{"formula": "gaseous ZrF2Cl", "case": "name: chlorodifluorozirconium", "xc": "binary-encounter-Bethe (BEB) theory on Hartree-Fock orbitals with an ωB97M-V threshold", "remark": "not checked against measurements; Hartree-Fock's electronic state may differ from DFT's", "total electron ionization cross section at 70 eV [Å²]": 8.46, "total electron ionization cross section at 100 eV [Å²]": 8.57, "total electron ionization cross section at 200 eV [Å²]": 7.25, "total electron ionization cross section at 500 eV [Å²]": 4.50, "total electron ionization cross section at 1000 eV [Å²]": 2.80}
{"formula": "gaseous VCl3(OEt)", "case": "name: trichloro(ethoxo)vanadium", "xc": "binary-encounter-Bethe (BEB) theory on Hartree-Fock orbitals with an ωB97M-V threshold", "remark": "not checked against measurements; Hartree-Fock's electronic state may differ from DFT's", "total electron ionization cross section at 70 eV [Å²]": 17.9, "total electron ionization cross section at 100 eV [Å²]": 17.6, "total electron ionization cross section at 200 eV [Å²]": 14.2, "total electron ionization cross section at 500 eV [Å²]": 8.47, "total electron ionization cross section at 1000 eV [Å²]": 5.16}